Simulation summary

* CrIr in P4/mmm: PET-OMat-S (machine-learned potential) E_f -0.2 eV atom⁻¹
* Nb2C in P-3m1, +2.25% biaxial strain in the (10-10) plane: DFT-PBEsol calculated electronic band gap 0.0 eV [experiment: unstrained NbC0.5 (alloy, orthorhombic): band gap = 0 eV (a metal, no gap)]
* Cu2HgSiO4 in Pmn21: DFT-PBEsol calculated electronic band gap 0.0 eV
* MnGeTe3 in R-3, spins ferromagnetic: rev-vdW-DF2 net magnetic moment μ 0.7 μB/atom
* C4H12Cl6O4Ta2 in P-1: HSE06+D3 mean atomic volume 14 Å3/atom
* KNaTa2O6 in Amm2, +3% biaxial strain in the (100) plane, other dimensions held: DFT-PBEsol (remark: without LO-TO splitting) highest-frequency Γ mode without LO–TO splitting 837 cm^-1
* Au2HgSiS3Se in Cm: TM hole effective mass (harmonic mean over directions) 0.436 m_e
* C4H12Br2CuN20 in P4nc, on the lattice of C4H12Cl2CuN20: rVV10 modulus of rigidity (Hill average) 9.62 GPa, E_VRH 26.12 GPa, elastic modulus C11 43.60 GPa, elastic modulus C12 33.18 GPa, elastic modulus C13 20.16 GPa, elastic modulus C33 42.60 GPa